Within rev-vdW-DF2, the band of the antisymmetric Si-H stretch of SiH2 bonded to Ge and Si (mixed with the Si-H stretch of SiH2 bonded to Si; one mode per cell) at the reacting site after the step Si2H6(g) → Si2H5* + H* (at the two atoms of one dimer (bare Si and bare Ge)) on (2×1) reconstruction of clean Si(001) (cell covering 2.4 square nanometres) (remark: the product may have lower forms) is found to have a harmonic vibrational frequency of 2139 cm^-1.

The band of the umbrella of SiH3 bonded to O (one mode per cell) at the reacting site after the step O-H* + SiH3(NiPr2) → O-SiH3* + HNiPr2 on OH-terminated α-cristobalite SiO2(101) with 4.9 single Si-OH groups per nm² (cell covering 1.6 square nanometres) was studied in rev-vdW-DF2 (remark: such values missed their lab check in r2SCAN+rVV10; the product may have lower forms), where its harmonic vibrational frequency equals 956 cm^-1.

Within r2SCAN+rVV10, the band of the symmetric C-H stretch of CH3 bonded to N (mixed with the C-H stretch of CH3 bonded to N; 2 modes per cell) at the reacting site after the step N-H* + HfCp(NMe2)3 → N-Hf(C5H5)(NMe2)2* + HNMe2 on β-Si3N4(0001) with NH2 and NH coverages of 6.0 and 6.0 nm⁻² (cell covering 1.5 square nanometres) (remark: such values missed their lab check in r2SCAN+rVV10; the product may have lower forms) is found to have an intensity-weighted band centre (harmonic) of 2920 cm^-1, a ν_anh (Morse estimate) of 2783 cm^-1 and a ν̃_harm with H replaced by ²H of 2100 cm^-1.

Within r²SCAN, interstitial H in monoclinic HfO2 (P21/c) (charge +1, C1 symmetry, local vibrational mode: the 2nd highest of 2, a bend or wag of H across its bond to O) is found to have a harmonic frequency of 956 cm^-1 and an ω_harm (¹⁶O→¹⁸O, one O at 0.98 Å from defect H) of 953 cm^-1.